Computed values

At the r2SCAN meta-GGA level, Ca2ThS3 [#164] shows an energy above competing phases of 68 meV/atom and a states at Fermi level of 0.36 per eV per atom.
At the r2SCAN meta-GGA level, KCa4(BO3)3 [#40] shows an energy above competing phases of -16 meV/atom.
According to r2SCAN meta-GGA, Ba2(O2)F2 [#12] has an energy above competing phases of 18 meV/atom.
According to r2SCAN+rVV10, BiMgO(BO3) [#62] has an energy above competing phases of 19 meV/atom.